Simulation summary

formula  symmetry  method  result
Ca2SBr2  R-3m  r2SCAN+rVV10  unsigned quadrupole coupling constant (QCC) of S 1.58 MHz; S NQR frequency ν_NQR (highest line) 0.790 MHz; electric field gradient V_zz at Br -0.199 ×10²¹ V/m²; asymmetry parameter η of the Br EFG tensor 0.00; unsigned quadrupole coupling constant (QCC) of Br 1.48 MHz; Br NQR frequency ν_NQR (highest line) 0.742 MHz
Tl2Zr(BO3)2  R-3m  r2SCAN+rVV10  single-crystal elastic constant C11 221 GPa; single-crystal elastic constant C12 77.8 GPa; single-crystal elastic constant C13 39.8 GPa; single-crystal elastic constant C33 47.7 GPa; single-crystal elastic constant C44 9.8 GPa; single-crystal elastic constant C14 -2.9 GPa